HSE06 ΔSCF on r2SCAN+rVV10 geometries run on bare m-HfO₂(001) surface, surface Hf atom (bonded to 5 O, and to O of the adsorbate; 0.8 Å below the adsorbate-free surface's top heavy atom) beside intact adsorbed N2O, surface coverage 0.95 nm⁻² (remark: its lab check passed, but had no case like this; the surface is metastable, as it has a lower form; its calibration, in a metal, may not carry over; less sure for a transition metal in a compound) finished: Hf 4f7/2 binding energy (referenced to the vacuum level of the adsorbate-free surface, calibrated to one measured line) = 22.19 eV
HSE06 ΔSCF on r2SCAN+rVV10 geometries run on hydroxylated (1̄11) surface of monoclinic ZrO₂ with 4.5 bridging OH groups per nm², Hf atom (bonded to 4 N, and to 2 O of the surface) of intact adsorbed Hf(NEtMe)4, surface coverage 0.75 nm⁻² (remark: its lab check passed, but had no case like this; its calibration, in a metal, may not carry over; at best metastable, as a reacted form is lower; a bond of the surface opens; less sure for a transition metal in a compound) finished: Hf 4f7/2 binding energy (referenced to the vacuum level of the adsorbate-free surface, calibrated to one measured line) = 20.27 eV
RPBE ΔSCF on r2SCAN+rVV10 geometries run on TiN(111), with a full layer of NH in the places of the next N, Hf atom (bonded to 4 O, and to 3 N of the surface) of intact adsorbed Hf(OMe)4, coverage 1.08 per nm² (remark: its lab check passed, but had no case like this; an idealized termination; its calibration, in a metal, may not carry over; less sure for a transition metal in a compound) finished: binding energy of the Hf 4f7/2 photoemission line (zero at the Fermi level, calibrated using one measured line) = 15.66 eV